First-principles data

crystal, symmetry, case, functional, result
nickel dioxide, No. 186, "two-dimensional (2D) nanosheet, 1L", rev-vdW-DF2, ionization potential 8.60 eV
Al3Rh2Hf3, No. 189, -, r2SCAN+D3(BJ)+SOC, density of states N(E) averaged over approximately EF ± 0.4 eV 0.449 states/eV per atom